compound; method; remark; result
single Cu adatom on the Ru(0001) surface alloy with 25 at.% Pb in the outermost layer; RPBE; "not checked against measurements; the added element's arrangement is assumed"; "adatom migration barrier for hopping in the most favorable direction 0.527 eV; E_a (exchange mechanism, adatom with surface atom) 0.961 eV"
isolated iridium adatom on the (110) surface of tungsten subjected to 3% tensile biaxial strain; r2SCAN+rVV10; not checked against measurements; adatom migration barrier for hopping in the most favorable direction 0.867 eV
Co adatom on Cu(111); r2SCAN+rVV10; this method missed its lab check on barriers; adatom migration barrier for hopping in the most favorable direction 0.037 eV
single W adatom on a 1-ML pseudomorphic Ru overlayer on Rh(111); r2SCAN+rVV10; "not checked against measurements; the program warned about an electronic state; the slab's magnetism may be an artefact; the added element's arrangement is assumed"; adatom migration barrier for hopping in the most favorable direction 0.556 eV
isolated W adatom on strained Ta(110) (in-plane ε_xx = ε_yy = −1.5%); RPBE; not checked against measurements; adatom migration barrier for hopping in the most favorable direction 0.716 eV
a single Co adatom on one layer of pseudomorphic W on Mo(110); RPBE; "not checked against measurements; functionals disagree on its spin; the added element's arrangement is assumed"; adatom migration barrier for hopping in the most favorable direction 0.555 eV
a single Ni adatom on Ir(111); GGA-PBEsol; "the same calculation in r2SCAN+rVV10 missed its lab check on barriers; functionals disagree on its spin"; adatom migration barrier for hopping in the most favorable direction 0.223 eV